DFT results

Y$_{2}$Ru$_{2}$Ga in Immm by HISS => atomic volume 19.8 Å³ per atom
ScGaIn2S6 in Pm, on the lattice of ScGaBi2S6 by DD-RSH-CAM => calculated band gap E$_{g}$ 3.04 eV
NaLiBF$_{5}$ in C2/c by PBEsol => calculated band gap E$_{g}$ 7.15 eV
wurtzite ZnS by r2SCAN => direction-averaged lattice contribution to the thermal conductivity at 300 K 37.94 W/mK, κ$_{lat}$ ⊥ c at 300 K 37.28 W/mK, c-axis phonon thermal conductivity κ$_{ph}$ at T = 300 K 39.25 W/mK, isotropic average of the lattice thermal conductivity tensor at 300 K in the absence of isotopic disorder 41.96 W/mK [observed: ZnS (cubic, F-43m): thermal conductivity = 0.27 W/(cm K) (300 K); ZnS (wurtzite, P63mc): thermal conductivity = 27 W/(m K) (in the basal plane); ZnS (zincblende, F-43m): thermal conductivity = 0.26 W/(cm K) (300 K)]